Formula & Symmetry & Case & Method & Result \\
\hline
Y6Co2Zn & Immm & (011) surface, ending in half a plane of Zn over Y & DFT-r2SCAN & change in distance of the outermost Zn atoms from the slab midplane on relaxation -0.59 Å \\
monoclinic calcium manganese fluoride (CaMnF$_5$) & C2/c, #15 & (10$\bar{2}$) slab, F-terminated, with CaMnF$_3$ beneath & r2SCAN+U & change in distance of the outermost F atoms from the slab midplane on relaxation -0.05 Å \\
orthorhombic Ti$_4$C$_3$O & Cmmm, #65 & (201) slab, Ti$_4$C$_3$O-terminated, with Ti$_4$C$_3$O beneath & DFT-r2SCAN & change in distance of the outermost C atoms from the slab midplane on relaxation 0.04 Å; change in distance of the outermost O atoms from the slab midplane on relaxation -0.05 Å \\
ZnSnBi2 & I-42d & (001) surface, ending in half a plane of Bi over ZnSn & r2SCAN+rVV10 & change in distance of the outermost Bi atoms from the slab midplane on relaxation 0.12 Å \\
cubic Pd$_2$MnSn intermetallic & Fm$\bar{3}$m, #225 & (100) slab, terminated by a half layer of Pd, with MnSn beneath & DFT-r2SCAN & change in distance of the outermost Pd atoms from the slab midplane on relaxation -0.28 Å \\
tetragonal Sr$_2$FeO$_3$F & P4/nmm, #129 & (001) slab, F-terminated, with Sr beneath & r2SCAN+U & change in distance of the outermost F atoms from the slab midplane on relaxation -0.09 Å \\
monoclinic La$_2$N$_2$Se & C2/c, #15 & (101) slab, La-terminated, with N$_2$Se beneath & DFT-r2SCAN & change in distance of the outermost La atoms from the slab midplane on relaxation -0.17 Å \\
BiF3 & P-3c1 & (10-10) surface, ending in F over BiF, F, F and BiF & DFT-r2SCAN & change in distance of the outermost F atoms from the slab midplane on relaxation 0.38 Å \\
Y5Ir2 & C2/c & (001) surface, ending in YIr over Y & DFT-r2SCAN & change in distance of the outermost Y atoms from the slab midplane on relaxation -0.14 Å; change in distance of the outermost Ir atoms from the slab midplane on relaxation -0.29 Å \\
monoclinic nickel antimonide (Ni$_5$Sb$_2$) & C2/m, #12 & (20$\bar{1}$) slab, NiSb-terminated, with Ni$_3$Sb beneath & DFT-r2SCAN & change in distance of the outermost Sb atoms from the slab midplane on relaxation -0.04 Å; change in distance of the outermost Ni atoms from the slab midplane on relaxation -0.26 Å \\
Tl3NbSe4 & I-43m & (100) surface, ending in 2 Se over Tl3Nb & r2SCAN+rVV10 & change in distance of the outermost Se atoms from the slab midplane on relaxation -0.06 Å \\
K2PbNi(NO2)6 & Fm-3 & (100) surface, ending in 2 O over half a plane of K and N & r2SCAN+U & change in distance of the outermost O atoms from the slab midplane on relaxation 0.00 Å \\
Ni3InN & Pm-3m & (111) surface, ending in half a plane of N over Ni3In & DFT-r2SCAN & change in distance of the outermost N atoms from the slab midplane on relaxation -0.35 Å \\
monoclinic BiCrO$_4$F & C2/m, #12 & (110) slab, terminated by a half layer of O, with a half layer of O and Cr beneath & DFT-r2SCAN & change in distance of the outermost O atoms from the slab midplane on relaxation -0.03 Å \\
La6N3SeS2 & C2/m & (001) surface, ending in half a plane of N over La and S & DFT-r2SCAN & change in distance of the outermost N atoms from the slab midplane on relaxation -0.67 Å \\
monoclinic La$_2$AuP$_2$O & C2/m, #12 & (010) slab, La$_2$AuP$_2$O-terminated, with La$_2$AuP$_2$O beneath & DFT-r2SCAN & change in distance of the outermost Au atoms from the slab midplane on relaxation -0.31 Å; change in distance of the outermost P atoms from the slab midplane on relaxation 0.17 Å; change in distance of the outermost O atoms from the slab midplane on relaxation -0.10 Å \\
triclinic erbium cobalt bromide (Er$_6$CoBr$_{10}$) & P$\bar{1}$, #2 & (011) slab, Br-terminated, with Br (out of ErBr), Br, Er (out of ErBr), Er and ErBr beneath & r2SCAN+rVV10 & change in distance of the outermost Br atoms from the slab midplane on relaxation 0.04 Å \\
In3AlSb4 & I-42m & (001) surface, ending in half a plane of In over 2 Sb & r2SCAN+rVV10 & change in distance of the outermost In atoms from the slab midplane on relaxation -1.40 Å \\
Cs(NH3)OH & P21/c & (001) surface, ending in H (out of CsH2) over H, N, half a plane of H, N, H, Cs, half a plane of H, H, CsH (out of CsH2) and H & r2SCAN+rVV10 & change in distance of the outermost H atoms from the slab midplane on relaxation 0.17 Å \\
orthorhombic calcium niobium oxide (CaNb$_2$O$_4$) & Pbcm, #57 & (110) slab, terminated by 2 Nb, with 4 O and Ca beneath & DFT-r2SCAN & change in distance of the outermost Nb atoms from the slab midplane on relaxation -0.02 Å \\
rock-salt LaSb & Fm-3m & (100) surface, ending in LaSb over LaSb & r2SCAN+rVV10 & change in distance of the outermost La atoms from the slab midplane on relaxation -0.09 Å; change in distance of the outermost Sb atoms from the slab midplane on relaxation 0.03 Å \\
orthorhombic ZnGaON & Pmc2$_1$, #26 & (110) slab, ZnGaON-terminated, with ZnGaON beneath & DFT-r2SCAN & change in distance of the outermost O atoms from the slab midplane on relaxation -0.03 Å; change in distance of the outermost Zn atoms from the slab midplane on relaxation -0.15 Å; change in distance of the outermost Ga atoms from the slab midplane on relaxation -0.42 Å; change in distance of the outermost N atoms from the slab midplane on relaxation 0.12 Å \\
TmNiC2 & Amm2 & (100) surface, ending in half a plane of Tm over NiC2 & DFT-r2SCAN & change in distance of the outermost Tm atoms from the slab midplane on relaxation -0.23 Å \\
tetragonal Al$_2$TeSe$_4$ & I4/m, #87 & (110) slab, terminated by a half layer of Te, with Se beneath & r2SCAN+rVV10 & change in distance of the outermost Te atoms from the slab midplane on relaxation -0.39 Å \\
monoclinic scandium zirconium oxide (Sc$_3$ZrO$_6$) & P2$_1$/m, #11 & (001) slab, O-terminated, with ScO beneath & DFT-r2SCAN & change in distance of the outermost O atoms from the slab midplane on relaxation -0.07 Å \\
BaSrSn & Pnma & (001) surface, ending in Ba over Sn & DFT-r2SCAN & change in distance of the outermost Ba atoms from the slab midplane on relaxation -0.08 Å \\
monoclinic Sb$_4$Se$_3$S$_3$ & P2$_1$/m, #11 & (103) slab, Se-terminated, with S (out of SbS$_2$), SbSe, 2 Sb, SbS (out of SbS$_2$) and Se beneath & r2SCAN+rVV10 & change in distance of the outermost Se atoms from the slab midplane on relaxation -0.10 Å \\
Sr3Pd2Sb4 & C2/m & (001) surface, ending in Sb over Sr & r2SCAN+rVV10 & change in distance of the outermost Sb atoms from the slab midplane on relaxation 0.03 Å \\
monoclinic Ca$_2$NiSn$_2$ intermetallic & C2/m, #12 & (010) slab, Ca$_2$NiSn$_2$-terminated, with Ca$_2$NiSn$_2$ beneath & DFT-r2SCAN & change in distance of the outermost Ni atoms from the slab midplane on relaxation -0.24 Å \\
YB2C & Pbam & (100) surface, ending in C over B & DFT-r2SCAN & change in distance of the outermost C atoms from the slab midplane on relaxation -0.31 Å \\
monoclinic lithium hexatitanate & C2/m, #12 & (20$\bar{1}$) slab, terminated by Li (out of LiO), with O, O (out of LiO) and Ti beneath & DFT-r2SCAN & change in distance of the outermost Li atoms from the slab midplane on relaxation 0.04 Å \\
orthorhombic BaIrIn$_2$ intermetallic & Cmcm, #63 & (100) slab, BaIrIn$_2$-terminated, with BaIrIn$_2$ beneath & DFT-r2SCAN & change in distance of the outermost Ba atoms from the slab midplane on relaxation 0.06 Å; change in distance of the outermost Ir atoms from the slab midplane on relaxation -0.31 Å; change in distance of the outermost In atoms from the slab midplane on relaxation -0.01 Å \\